Simulation summary

With HSE06 + spin-orbit coupling, we obtain for holes in monoclinic Cu2 Mg1 S1 Si1 Te3 in Cm a 900 K Seebeck coefficient when doped to 1e+18 carriers per cubic centimeter of 662 uV/K, a 900 K Seebeck coefficient when doped to 1e+19 carriers per cubic centimeter of 465 uV/K, a 900 K Seebeck coefficient when doped to 1e+20 carriers per cubic centimeter of 281 uV/K and a 900 K Seebeck coefficient when doped to 1e+21 carriers per cubic centimeter of 135 uV/K. With r²SCAN+rVV10, we obtain for rhombohedral Ge1 I8 Na3 Tl3 in R-3m a centroid of the Na-projected phonon DOS of 131 cm-1, a centroid of the Tl-projected phonon DOS of 41 cm-1, a centroid of the Ge-projected phonon DOS of 93 cm-1 and a centroid of the I-projected phonon DOS of 62 cm-1.